Within r²SCAN+rVV10, ZnFeAuSe3 (space group Pmn21) is found to have a volume of 22.5 Å3/atom.
Rh2MgCaO5 (space group Pbam) was studied in DFT (r2SCAN), where its volume equals 10.7 Å3/atom.
Sr3GeO5 (space group P4/ncc) (without spin polarization) was studied in DFT (r2SCAN), where its volume equals 15.4 Å3/atom.
BiZn3 (space group P-3) was studied in r²SCAN+rVV10, where its volume equals 20.9 Å3/atom.